[r²SCAN] ZrNbRh6 (P63/mmc, No. 194): real part of the dielectric constant at a wavelength of 633 nm = 11, imaginary part of the dielectric constant at a wavelength of 633 nm = 31
[r²SCAN+U] TiV2O6 (C2/m): mean V spin moment together with the spin it induces in its surroundings = 1 μB